Computed values

formula, symmetry, theory, average DOS within approximately ±0.2 eV of the Fermi level [states/eV per atom], Fermi velocity averaged over the Fermi surface [10⁵ m/s]
CuInNi2, Fm-3m, HSE06, 0.426, 7.117